Compound	Space group	Case	Method	Remark	Result
vacant O site near the boundary between non-crystalline Al₂O₃ and non-crystalline In₃GaZn₂O₈	-	2.6 Å into the a-In₃GaZn₂O₈ from interface 1	DFT-r2SCAN	one site in one model; shallow levels aren't counted; the defect moves or rebonds away from this site; a lower structure may be missing	stable charge q between the valence and conduction band edges of a-In₃GaZn₂O₈ 2 e
amorphous In-Ga-Zn oxide (In:Ga:Zn = 1:2:1)	-	O atom (bonded to 1 In and 2 Ga at 1.85 to 2.20 Å), defect-free, quenched sample 4	r2SCAN with semicore states	such values missed their lab check; a learned potential made the glass; the sign means little, as η is near 1	¹⁷O quadrupolar coupling constant C_Q 3.34 MHz
the product complex of the gas-phase protolysis TaF5 + HI → TaF4I + HF	-	singlet	PBE0-D3(BJ)//ωB97X-D3(BJ)	not checked against measurements	H − H(separated reactants) at 298 K 12.7 kJ mol⁻¹
Mo(NH₂)(CO)₂* → Mo(NH₂)(CO)* + CO* on the Mo/N-terminated β-Mo₂N(001) surface	-	-	optB88-vdW//rev-vdW-DF2	this method puts whole depositions too far uphill; the surface itself rearranges	reaction energy at infinite separation of the adsorbed species 0.43 eV
protolysis reaction TiBr₄(g) + (CH₃)₃CNH₂(g) → Ti((CH₃)₃CNH)Br₃(g) + HBr(g)	-	-	transition-state theory with Eckart tunneling on PBE0-D3(BJ)//ωB97X-D3(BJ)	the same calculation in ωB97M-V missed its lab check on rates	log₁₀ of the rate coefficient in cm³ molecule⁻¹ s⁻¹ at 100 °C in the high-pressure limit -20.2; log₁₀ of the rate coefficient in cm³ molecule⁻¹ s⁻¹ at 200 °C in the high-pressure limit -19.1; log₁₀ of the rate coefficient in cm³ molecule⁻¹ s⁻¹ at 300 °C in the high-pressure limit -18.4; log₁₀ of the rate coefficient in cm³ molecule⁻¹ s⁻¹ at 400 °C in the high-pressure limit -17.8
B2 AlNi	Pm3̄m	point defect Al(Ni)	RPBE	not checked against measurements	trace of the relaxation volume tensor 6.9 Å3; slope of the defect formation energy versus biaxial strain in the (001) plane (tensile positive) -45 meV/%; ∂E_form/∂ε for [100] uniaxial loading with free lateral relaxation, tensile strain positive -13 meV/%
anatase TiO₂ co-doped with 1 Y and 1 V on Ti sites per 8 formula units	-	lowest arrangement found, stress-free, space group Cmm2	DFT (LDA)	not checked against measurements; functionals give different space groups	calculated energy band gap 1.75 eV
AlH₂(Me-amd)* decomposition to AlH₂* and Me-amd* over Al/Rh-terminated RhAl(110)	-	Me-amd: N,N'-dimethylacetamidinate	harmonic transition-state theory on optB88-vdW//rev-vdW-DF2	the same calculation in rev-vdW-DF2 missed its lab check on barriers; only an estimate, as no saddle converged; further bonds break past the saddle	log10 of the forward rate constant in s⁻¹ at 200 °C -8.4; log10 of the forward rate constant in s⁻¹ at 300 °C -4.9; log10 of the forward rate constant in s⁻¹ at 400 °C -2.5; log10 of the reverse rate constant in s⁻¹ at 300 °C, per site at unit coverages 4.8; log10 of the probability of reaction per surface impingement from the gas at 300 °C 0.0
zinc-blende GaAs	F4̄3m	point defect Nb(Ga), charge state 0, 2 unpaired spins, defect concentration 1e20 cm⁻³	PBEsol (partly with r2SCAN force constants) + T-matrix and Boltzmann transport	the same calculation in r2SCAN missed its lab check; leaves out scattering by the defect's spin or reorientation; from a small supercell, whose images affect the defect strongly	κL (300 K, boundary MFP 20 nm) 5.19 W/(m K); κL (300 K, boundary MFP 100 nm) 10.1 W/(m K); κL (300 K, boundary MFP 1000 nm) 17.7 W/(m K)
amorphous mixed oxide of indium, gallium and zinc in the atomic proportions 2:2:1	-	O atom (bonded to 1 Ga and 2 Zn; 3.37 Å from the defect) at interstitial H (charge -1; as H on metal; nearest metals Ga at 1.7 Å, Zn at 1.8 Å, Zn at 2.7 Å, Ga at 3.0 Å and Ga at 3.1 Å)	DFT-r2SCAN	such values missed their lab check; a learned potential made the glass; usually not the lowest form at this charge	¹⁷O quadrupolar coupling constant C_Q 3.36 MHz; ηQ 0.31
gaseous MnCp(CO)2(PH3)	-	-	PBE0-D3(BJ)	-	total dipole moment 3.38 D; ε_HOMO -6.19 eV; calculated frontier orbital energy gap 5.61 eV; ZPVE 345.7 kJ mol⁻¹; S⦵(298 K) 445 J/(mol K); ω of the strongest IR band (harmonic) 2022 cm^-1
hydroxylated hexagonal La2O3(0001), with 10.0 OH per nm²	-	surface O atom (bonded to 4 La; 2.4 Å below the surface's top heavy atom; one of 5 alike)	r2SCAN on r2SCAN+rVV10 geometries	one of several forms of this termination; the surface is metastable, as it has a lower form	O Bader charge (ground state) -1.36 e; max–min spread in initial-state O 1s chemical shifts among like atoms 0.25 eV
monoclinic P21/c Hf₀.₅Zr₀.₅O₂ doped with 6.25% Ge on the cation sites	-	epitaxial constraint: polar phase (001), biaxial strain -1%, orientation of lowest energy for this phase, 1 SQS, Hf₁₅Zr₁₅Ge₂O₆₄	r2SCAN+rVV10	-	ρ 7.953 g/cm³; effective frequency of the polar lattice vibrations 350 cm^-1
α-cristobalite SiO₂(101) surface with 4.9 single silanol groups per nm²	-	N atom (in C4H13N2Si; bonded to 2 C and Si; accepting an H bond from O) of the adsorbed product of the step O-H* + SiH(NMe2)3 → O-SiH(NMe2)2* + HNMe2, surface concentration Γ = 0.61 nm⁻²	r2SCAN+rVV10	the product may have lower forms	interatomic distance between bonded N and C atoms 1.47 Å; interatomic distance between bonded N and Si atoms 1.76 Å; H-bond distance as acceptor, measured to the H on the donor O 1.60 Å; height z (z = 0 at the top heavy atom of the adsorbate-free surface) 1.7 Å
NiCl₂(101̄4)	-	reaction Ni(hfac)* + Cl* + Hhfac(g) → Ni(hfac)2* + HCl(g) at a top Ni atom (originally bonded to 5 Cl), cell area 1.44 nm²	rev-vdW-DF2//r2SCAN+rVV10	not checked against measurements; crowded by its periodic images	reaction energy of the ligand's uptake 0.34 eV
amorphous InGaZnO4	-	Zn atom (neighbours O at 1.96, 1.97, 1.97 and 2.38 Å; nearest metal In at 3.04 Å; 2.77 Å from the defect) at an O vacancy (charge +2; the missing O was bonded to 1 Ga and 2 Zn; nearest metals Zn at 2.2 Å, Ga at 2.5 Å, Zn at 2.8 Å, Ga at 3.1 Å and Ga at 3.5 Å)	LAK ΔSCF on r2SCAN geometries	not checked against measurements; a learned potential made the glass; without the cell's charged background, about 0.2 eV higher per unit of positive charge	Zn 2p chemical shift in binding energy, referenced to the average of all Zn sites in the defect-free film 0.59 eV